Simulation summary

When SrPdCr2O8 [P-3] is calculated with r2SCAN, the E_hull is 65 meV per atom, the cohesion energy is 4.84 eV atom⁻¹ and the density ρ is 4.06 g cm⁻³.